Within DFT-r2SCAN, Hf5Ga2Bi (I4/mcm) is found to have a free-carrier plasma frequency of 2.83 eV, a root-mean-square Fermi velocity of 2.78 ×10⁵ m/s, a ρ0λ product of 18.2 ×10⁻¹⁶ Ω m², a minimum plasma frequency of 2.40 eV, a largest intraband plasma frequency of 3.03 eV and a ρλ along the most favorable axis of 16.4 ×10⁻¹⁶ Ω m². Y6BiSe3S2 (C2/m) was studied in DFT-r2SCAN, where its free-carrier plasma frequency equals 3.24 eV, its root-mean-square Fermi velocity equals 4.82 ×10⁵ m/s, its ρ0λ product equals 24.8 ×10⁻¹⁶ Ω m², its minimum plasma frequency equals 2.70 eV, its largest intraband plasma frequency equals 4.06 eV and its ρλ along the most favorable axis equals 17.3 ×10⁻¹⁶ Ω m². Within DFT-r2SCAN, IrPd5Zn6 (Cmmm) is found to have a free-carrier plasma frequency of 5.51 eV, a root-mean-square Fermi velocity of 7.74 ×10⁵ m/s, a ρ0λ product of 13.9 ×10⁻¹⁶ Ω m², a minimum plasma frequency of 5.26 eV, a largest intraband plasma frequency of 5.80 eV and a ρλ along the most favorable axis of 12.2 ×10⁻¹⁶ Ω m². Within DFT-r2SCAN, NpPN (Cmcm) is found to have a free-carrier plasma frequency of 2.49 eV, a root-mean-square Fermi velocity of 2.76 ×10⁵ m/s, a ρ0λ product of 26.9 ×10⁻¹⁶ Ω m², a minimum plasma frequency of 0.46 eV, a largest intraband plasma frequency of 3.90 eV and a ρλ along the most favorable axis of 13.0 ×10⁻¹⁶ Ω m². ScZr3Co2 (Pmc2_1) was studied in DFT-r2SCAN, where its free-carrier plasma frequency equals 1.92 eV, its root-mean-square Fermi velocity equals 1.71 ×10⁵ m/s, its ρ0λ product equals 25.2 ×10⁻¹⁶ Ω m², its minimum plasma frequency equals 1.54 eV, its largest intraband plasma frequency equals 2.49 eV and its ρλ along the most favorable axis equals 16.1 ×10⁻¹⁶ Ω m². La2Pt4InAl3 (P-4m2) was studied in DFT-r2SCAN, where its free-carrier plasma frequency equals 4.40 eV, its root-mean-square Fermi velocity equals 4.74 ×10⁵ m/s, its ρ0λ product equals 12.9 ×10⁻¹⁶ Ω m², its minimum plasma frequency equals 2.52 eV, its largest intraband plasma frequency equals 5.09 eV and its ρλ along the most favorable axis equals 9.69 ×10⁻¹⁶ Ω m². SrPt2Sb2 (C2/m) was studied in DFT-r2SCAN, where its free-carrier plasma frequency equals 4.54 eV, its root-mean-square Fermi velocity equals 6.90 ×10⁵ m/s, its ρ0λ product equals 17.0 ×10⁻¹⁶ Ω m², its minimum plasma frequency equals 4.46 eV, its largest intraband plasma frequency equals 4.67 eV and its ρλ along the most favorable axis equals 16.5 ×10⁻¹⁶ Ω m². Within DFT-r2SCAN, Pd2AgAl3 (P4/mmm) is found to have a free-carrier plasma frequency of 7.26 eV, a root-mean-square Fermi velocity of 11.2 ×10⁵ m/s, a ρ0λ product of 10.8 ×10⁻¹⁶ Ω m², a minimum plasma frequency of 6.79 eV, a largest intraband plasma frequency of 7.48 eV and a ρλ along the most favorable axis of 10.2 ×10⁻¹⁶ Ω m².